DFT-r2SCAN run on zinc-blende gallium(III) arsenide [F-43m, No. 216], beryllium at the gallium position (BeGa), in the q = -1 charge state finished: average net Bader charge of 4 arsenic atoms at a distance of 2.3 Å from the defect centre = -0.91 e, average net Bader charge of 8 gallium atoms at a distance of 3.9 Å from the defect centre = 0.66 e, average net Bader charge of 3 gallium atoms at a distance of 4.0 Å from the defect centre = 0.66 e
DFT-r2SCAN run on CuAu-type In0.5Ga0.5As, vacancy–silicon defect pair (VIn–SiIn), In and Ga in alternate (001) planes (the real alloy is mostly random), charge -2, atom: As with 1 Si at 2.39 Å and 2 Ga at 2.51 to 2.52 Å, 2.4 Å from the defect finished: ground-state partial charge on arsenic from Bader analysis = -0.56 e, change in As Bader charge relative to the perfect crystal = 0.13 e